Calculated properties

Crystal, Symmetry, System, Theory, Remark, Result
an extra O atom in amorphous TiSi, -, "in one cell, at the highest saddle of the easiest endless path, with nearby atoms Si 1.71, Ti 1.95, Ti 2.25, Ti 2.26, Ti 2.47 Å away, without zero-point energy", PBEsol on rescaled r2SCAN geometries, not checked against measurements; for H in metallic glasses such barriers are mostly above the measured ones; a learned potential made the glass, activation energy for permeation per atom relative to triplet O2 gas -1.95 eV; activation energy for diffusion 1.97 eV
amorphous Si28B24N54C8H10 cell representing SiBCN with 8 at.% H, -, "reaction Si-N + HF → Si-F + H-N of one molecule with one Si-N bond, at one 1.8 Å bond picked for a low transition state, with the attacked Si bonded to 3 N and 1 C, and the leaving N to 3 Si at angles of 100° and 107° to the bond, in the product", r2SCAN+rVV10, the glass is a bond-switching model; the attacked bond doesn't fully break, partial charge of the attacked silicon from Bader analysis 3.02 e; Bader charge on the leaving N atom -1.97 e; Bader charge of the molecule-derived F -0.87 e; Bader charge of the transferred hydrogen 0.46 e
orthorhombic Hf0.5Zr0.5O2 capacitor with W(001) electrodes, -, W atom (bonded to 2 O at 2.17 to 2.18 Å and 7 W at 2.75 to 3.25 Å; in the electrode's outer plane that the polarization points towards) in a stack, DFT-r2SCAN, one small model of the interface, ground-state net Bader charge on the tungsten atom 0.46 e
clean Ge(111)-2×2 with adatoms, -, "reaction B2H6(g) → BH3* + BH3(g) (dissociative adsorption; one BH3 stays on the Ge rest atom) at an adatom and the nearest rest atom (bare Ge and bare Ge), 1.66 nm² cell", RPBE//r2SCAN+rVV10, not checked against measurements, E_ads of the unreacted molecule (negative = bound) 0.16 eV; reaction energy from separated reactants to separated products 1.08 eV
F + Zr system (two neutral atoms in free space), -, "ΔE = E_pair − ΣE_atom, lowest electronic state identified", scalar-relativistic PBE0, not checked against measurements, interaction potential at an internuclear distance of 1 Å 45.14 eV; interaction potential at an internuclear distance of 1.1 Å 25.68 eV; interaction potential at an internuclear distance of 1.2 Å 13.36 eV; interaction potential at an internuclear distance of 1.3 Å 5.267 eV; interaction potential at an internuclear distance of 1.4 Å 0.087 eV; interaction potential at an internuclear distance of 1.5 Å -3.108 eV
clean tungsten (110) surface, -, "reaction Mo(NtBu)2(NMe2)2 → Mo(NtBu)(NMe2)2* + NtBu* (Mo(NtBu)2(NMe2)2 = bis(tert-butylimido)bis(dimethylamido)molybdenum) at a full inhibitor layer of acetylacetone (enol) (bound by Hacac → C5H7O2* + ½ H2; 2.7 per nm²), less one molecule per cell,, cell footprint 1.48 nm²", rev-vdW-DF2//r2SCAN+rVV10, "not checked against measurements; the inhibitors move aside, over an unknown barrier", "apparent activation energy relative to the separated reactants 1.25 eV; E_a from the adsorbed state 1.43 eV; shift of the transition-state energy by the inhibitor, inhibited less uninhibited surface, each at its best site 5.70 eV; energy of the adsorbed products relative to the separated reactants 0.39 eV"
diamond cubic Si, "Fd-3m, No. 227", "point defect Ti_{i}, ground-state structure at each charge state q", DFT-HSE06, -, "formation energy relative to the unstrained crystal at -1.5% hydrostatic volume strain, defect charge 0 53 meV; formation energy relative to the unstrained crystal at +1.5% hydrostatic volume strain, defect charge 0 -50 meV; ΔE_f at -2% biaxial strain in the (001) plane, lowest-energy defect orientation, q = 0 31 meV; ΔE_form (-1% strain, uniaxial stress ∥ [110], q = 0, most stable orientation) 8 meV; ΔE_form (+1% strain, uniaxial stress ∥ [110], q = 0, most stable orientation) -39 meV"
gas-phase dissociative ionization e⁻ + BMe3(NMe3) → BMe2(NMe3)⁺ + CH3 + 2 e⁻, -, -, ωB97M-V//ωB97X-D3(BJ), not checked against measurements, thermodynamic energy threshold E_thr at 0 K 8.21 eV
vacant O site near the boundary between non-crystalline HfO2 and non-crystalline InGaZn4O7, -, "z = 0.6 Å into a-InGaZn4O7 (z = 0 at interface 1), bonding neighbors: 1 Ga, 1 Hf, 1 Zn, E_F = 0 at the a-InGaZn4O7 VBM, O2 molecules as chemical potential reference", HISS, one site in one model; not converged with the cell's size; not checked against measurements, defect formation energy in charge state +1 1.87 eV
"TiO2:La (rutile, 2 La_Ti + 1 V_O in 8 f.u.)", -, "fully strained (110) epilayer on SnO2, lowest-energy configuration sampled, SG P1, axes as in ideal rutile, a ≤ b", DFT (LDA), the same calculation in r2SCAN+rVV10 missed its lab check; the rutile cell is probably only metastable; the rutile cell is partly reconstructed; functionals disagree on how polar it is; for one orientation of the dopants; r2SCAN+rVV10 missed a lab check of how strain shifts anatase's soft mode; undoped rutile TiO2 comes out much too soft, soft-mode frequency along the a axis 109 cm-1; soft phonon frequency for polarization along b 217 cm-1; soft-mode frequency ω_s in the c direction 55 cm-1; ratio of the soft-mode dielectric strength to the ionic permittivity along a 0.09; b-axis soft-mode contribution normalized to the b-axis ionic dielectric constant 0.12; soft-mode dielectric strength normalised to the sum over all polar phonons (E ∥ c) 0.26
the gas-phase reaction GaMe2(nBu) → GaMe2 + nBu, -, -, a collision-limit estimate on CCSD(T)//PBE0-D3(BJ), not checked against measurements, log10 of an upper bound on the high-pressure rate constant in s⁻¹ at 200 °C -13.8; log10 of an upper bound on the high-pressure rate constant in s⁻¹ at 300 °C -7.9; log10 of an upper bound on the high-pressure rate constant in s⁻¹ at 400 °C -3.7
amorphous indium gallium zinc oxide with an atomic ratio of In:Ga:Zn = 1:4:1, -, "Ga atom (bonded to 4 O at 1.81 to 1.89 Å) (the lower in coupling of 2 such), defect-free, melt-quenched sample 2", LAK on r2SCAN geometries, such values missed their lab check; a learned potential made the glass, ⁷¹Ga quadrupolar coupling constant C_Q -13.8 MHz
H-terminated 4H-SiC(0001) (one H per surface Si atom), -, "band of the symmetric Mo-O stretch of O bonded to Mo (one mode per cell) at the reacting site after the step Si-H* + MoO2Cl2 → Si-MoO2Cl* + HCl, cell covering 1.0 square nanometres", r2SCAN+rVV10, the product may have lower forms, wave number (harmonic) 1028 cm-1; ν̃_harm with H replaced by ²H 1028 cm-1
the transition state for diffusion of S into the Rh(111) surface, -, "1.8 S atoms/nm², between its most stable site up to 2.15 Å deep and that 2.15 to 4.3 Å deep", rev-vdW-DF2, "rough, as the saddle is mainly a motion of other atoms; the saddle leads to a state with a displaced host atom", "S vib. freq. (fixed host, lower of 2 modes ⊥ to path) 312 cm-1; higher of the two S vibrational frequencies perpendicular to the path (host atoms fixed) 410 cm-1"
gas-phase reaction AlCpI2 → AlCp + I2, -, -, rev-vdW-DF2//PBE0-D3(BJ), "the same calculation in ωB97M-V missed its lab check on main-group barriers; the saddle lies below the separated products; a bond opens before this saddle, over an unknown barrier", "activation enthalpy ΔH‡ at 298 K, one step 229.5 kJ/mol"
aluminum nitride (AlN), "P63mc, No. 186", "ordered Zn-for-Al substitution (1 per 8 Al sites), wurtzite-type, uncharged Al7ZnN8 cell in space group P3m1, under pure shear stress along [-12-10] on (10-10), remaining stresses relaxed", DFT-PBEsol, the magnetic moment jumps along the path, true shear stress τ at γ = 21% 14.3 GPa; true shear stress τ at γ = 22.7% 14.4 GPa; true shear stress τ at γ = 24.5% 14.2 GPa; true shear stress τ at γ = 28% -0.39 GPa